Simulation summary

The metal atom (of those within 4 Å) whose 1s level changes most at an O vacancy (charge +2) in amorphous In-Ga-Zn oxide (In:Ga:Zn = 3:1:2) was studied in r²SCAN ΔSCF (remark: not checked against measurements; a learned potential made the glass; some sites include a lasting rearrangement of the glass), where its 1-standard-deviation spread of the Zn 2p XPS chemical shift over the 12 sites at which that atom is zinc equals 0.28 eV.
A metal with a share of the trapped electrons at interstitial H (charge -1; with two electrons trapped on metals) in In-Ga-Zn oxide (amorphous, 4:1:1 metal atomic ratio) was studied in r²SCAN ΔSCF (remark: not checked against measurements; a learned potential made the glass; most sites may ionize in a larger cell; some sites include a lasting rearrangement of the glass; most sites are probably less stable than at charge +1), where its 1-standard-deviation spread of the Zn 2p XPS chemical shift over the 4 sites at which that atom is zinc equals 0.21 eV.